Simulation summary

| Compound | Symmetry | Case | Theory | γ_surf [J m-2] |
|---|---|---|---|---|
| magnesium hafnium oxide MgHf2O5 | No. 63 | (010) facet, 10.3 Å film | r²SCAN | 1.9 |
| barium silver gallium germanide BaAgGaGe2 | No. 119 | (100) facet, 6.9 Å film | r²SCAN | 0.7 |
| rock-salt tin monoarsenide | - | (110) facet, 8.1 Å film | r²SCAN | 0.5 |
| manganese zinc carbide Mn2ZnC | No. 166 | (11-20) facet, 5.6 Å film | GGA-PBEsol | 2.4 |